At the BLYP level, a (010)-oriented surface of Bi3AsTe3 (space group P21/m, No. 11) (4.3 Å thick film) shows an ionisation energy of 4.42 eV.
According to PBEsol, a (101)-oriented surface of rubidium hexachlorotellurate (space group I4/m, No. 87) (17.7 Å thick film) has an ionisation energy of 6.13 eV.